With HISS, we obtain for trigonal CaMg5As4 [#164] an electron effective mass of 0.34 m_e.